Calculated properties

[revPBE+D3(BJ)] Rb2Te (space group P63/mmc), at 4.5 GPa: harmonic mean of the directional hole effective masses = 0.423 m_e
[DFT-PBE] AgCu5I6 (space group Pm, monoclinic), [010] axis strained uniaxially by -0.75%: harmonic mean of the directional hole effective masses = 0.435 m_e, strain-induced change in total energy = 0.207 meV per atom, σ (uniaxial, tension positive) = -0.275 GPa
[PBE+D3] KAuO2 (space group Cmcm), +2% uniaxial strain along [001] (remark: doubtful): harmonic mean of the directional hole effective masses = 2.197 m_e
[DFT-PBEsol] HfSnO4 (space group P-4m2, tetragonal): harmonic mean of the directional hole effective masses = 1.744 m_e
[rev-vdW-DF2] Li4TaBiNb2O12 (space group R3, rhombohedral), +3% [0001] uniaxial strain, lateral dimensions fixed: harmonic mean of the directional hole effective masses = 2.176 m_e
[PBEsol+U] SrPbTi2O6 (space group Cmcm, orthorhombic): harmonic mean of the directional hole effective masses = 0.570 m_e
[AM05] Cs2SrV4O12 (space group P4/mmm, tetragonal), [001] axis strained uniaxially by +1.5%: harmonic mean of the directional hole effective masses = 2.953 m_e
[rev-vdW-DF2] SnGeSe2, two-dimensional (2D) nanosheet, biaxial in-plane strain ε = +3.6%: harmonic mean of the directional hole effective masses = 0.462 m_e, strain-induced change in total energy = 15.28 meV per atom, avg. in-plane σ2D (tension > 0) = 2.710 N/m
[DFT-PBE] Y2InGaO6 (space group P-6m2), +2.4% shear strain between [11-20] and [0001]: harmonic mean of the directional hole effective masses = 1.229 m_e, strain-induced change in total energy = 1.893 meV per atom, τ_shear = 1.855 GPa
[DFT (LDA)] SnGeO4 (space group Pmn21, orthorhombic): harmonic mean of the directional hole effective masses = 1.426 m_e
[DFT-r2SCAN] In2TeSe (space group Cm): harmonic mean of the directional hole effective masses = 0.176 m_e
[DFT-PBE] Ga5Sc3N8 (space group P3m1): harmonic mean of the directional hole effective masses = 0.647 m_e, Hill-averaged shear modulus GH = 65.96 GPa, Hill-averaged Young's modulus = 172.9 GPa, C11 = 260.7 GPa, C12 = 103.5 GPa
[DFT (LDA)] delta-HAlO2 (space group Pmn21, orthorhombic) (remark: doubtful): harmonic mean of the directional hole effective masses = 1.138 m_e
[DFT-PBE] Cs3Rb2Cl5 (space group P4/mmm, tetragonal) (remark: doubtful): harmonic mean of the directional hole effective masses = 1.790 m_e
[PBE+D3(BJ)] ZrPtS4 (space group P2/m, monoclinic): harmonic mean of the directional hole effective masses = 0.530 m_e
[DFT-PBEsol] B-Ta2O5 (space group C2/c), +2.25% biaxial strain in the (010) plane: harmonic mean of the directional hole effective masses = 2.474 m_e, strain-induced change in total energy = 9.241 meV per atom, half-trace of the in-plane stress tensor (compression negative) = 5.912 GPa
[DFT-PBEsol] ScAlSi2O7 (space group C2) (remark: doubtful): harmonic mean of the directional hole effective masses = 2.741 m_e
[PBE+D3] Si2N2O (space group Cmc21), +3% biaxial strain in the (100) plane: harmonic mean of the directional hole effective masses = 2.346 m_e
[DFT-PBE] CdZnSnGeO6 (space group R3, rhombohedral), +1.8% [0001]/[1-100] shear strain (remark: doubtful): harmonic mean of the directional hole effective masses = 2.458 m_e
[DFT-PBE] KCuBrI (space group R3m, rhombohedral), P = 1.5 GPa (remark: doubtful): harmonic mean of the directional hole effective masses = 0.784 m_e
[DFT-PBEsol] Y2SrTiO6 (space group R32, rhombohedral) (remark: doubtful): harmonic mean of the directional hole effective masses = 2.072 m_e
[DFT (LDA)] GeSi5C6 (space group P3m1): harmonic mean of the directional hole effective masses = 0.601 m_e
[DFT-PBEsol] LaBiAl2O6 (space group R32, rhombohedral): harmonic mean of the directional hole effective masses = 1.638 m_e
[DFT (LDA)] RbBe2BO3F2 (space group R32), -3% uniaxial strain along [0001]: harmonic mean of the directional hole effective masses = 2.613 m_e
[rSCAN] In3GaO6 (space group R32, rhombohedral) (remark: doubtful): harmonic mean of the directional hole effective masses = 1.704 m_e
[DFT-r2SCAN] cubic TiO2 (space group Fm-3m, cubic): harmonic mean of the directional hole effective masses = 0.572 m_e; vs measured: TiO2 (anatase, I41/amd): hole mass = 0.8 m_e
[DFT-r2SCAN] CdMgO2 (space group R-3m, rhombohedral) (remark: doubtful): harmonic mean of the directional hole effective masses = 1.278 m_e
[GFN1-xTB (tight binding)] Cu3Cl2Br (space group I4/mmm, tetragonal): harmonic mean of the directional hole effective masses = 1.503 m_e, Hill-averaged shear modulus GH = 24.05 GPa, Hill-averaged Young's modulus = 65.40 GPa, C11 = 108.6 GPa, C12 = 69.74 GPa
[WC] Hf2ZrS5Se, two-dimensional (2D) nanosheet: harmonic mean of the directional hole effective masses = 0.212 m_e
[SCAN] HfO2 (space group Pca21, orthorhombic), +3% equibiaxial strain in (001): harmonic mean of the directional hole effective masses = 2.187 m_e, strain-induced change in total energy = 24.62 meV per atom, half-trace of the in-plane stress tensor (compression negative) = 10.86 GPa
[DFT-PBE] ZrO2 (space group Pca21, orthorhombic): harmonic mean of the directional hole effective masses = 1.892 m_e
[AM05] Mg4NPCl2 (space group I-4m2): harmonic mean of the directional hole effective masses = 0.907 m_e